Computed values

1. ZrPbO₃ (P2₁/c), (001) facet, 11.3-Å-thick slab: r2SCAN E_vac − E_VBM 5.90 eV
2. Ni₂Pt (C2/m), (100) facet, 3.9-Å-thick slab: HSE06 E_vac − E_F 4.32 eV
3. In₃AsSb₂ (P3m1), V_Sb⁰ (site 2 of 4), pure-element reservoirs, 36-atom supercell: PBEsol+D3 (remark: doubtful: it includes the strain energy of another functional's geometry) formation energy E_f 2.18 eV
4. SnPtRuTi (Imm2): PBEsol bulk elastic modulus 213 GPa
5. Al₂ScYN₄ (R3m), (112̄0) facet, 4.7-Å-thick slab: vdW-DF3-opt1 CBM depth below vacuum 2.86 eV
6. Y5N (R-3m): PET-OMAD-S (machine-learned potential) stiffness matrix element C44 19.34 GPa, VRH Poisson's ratio 0.254, polycrystalline longitudinal elastic wave velocity v_l 4.199 km s⁻¹, polycrystalline transverse sound velocity 2.411 km s⁻¹, Θ_D (elastic) 271.2 K
7. Co₂PrSi₂ (I4/mmm): HSEsol electronic density of states near the Fermi level (within about 0.2 eV) 0.266 states/eV per atom, spin polarisation in the vicinity of the Fermi level 8.32 %, maximum local spin moment 1.976 μB
8. HfO2 (Pca21), (110) surface, 10.9 Å film: r2SCAN surface energy per unit area 1.76 J/m2
9. Ba2SrIn2AsP3 (Cm): PBEsol formation energy -0.82 eV atom⁻¹
10. InSbS (C2/m), two-dimensional (2D) nanosheet, 4L: LDA cleaving energy 0.24 J/m2
11. Ba2PtInO6 (Fm-3m), neutral Ba vacancy, 30-atom cell: r2SCAN electronic density of states near the Fermi level (within about 0.4 eV) 0.667 states/eV per atom
12. AuSrP (P6̄m2): PBEsol+D3 (remark: doubtful: it includes the strain energy of another functional's geometry) formation energy -0.94 eV atom⁻¹
13. CuPd₂Sc₃ (P3̄m1), (101̄0) facet, 4.0-Å-thick slab: MACE-MPA-0 (machine-learned potential) surface energy per unit area 1.27 J/m2
14. Bi₃Sb₃Se₂Te₇ (P3m1), Br_Te (site 7 of 7), sublattice concentration 1/21: rVV10 substitutional energy -0.87 eV
15. TaCoCuAl (P4mm), Au substituting for Co, 1 in 8: r2SCAN electronic density of states near the Fermi level (within about 0.4 eV) 0.598 states/eV per atom
16. Al₃La₁₂Mg (P4/mmm), V_La⁰ (site 4 of 5), pure-element reservoirs, 32-atom supercell: r²SCAN+SOC (remark: doubtful: it includes the strain energy of another functional's geometry) formation energy E_f 1.31 eV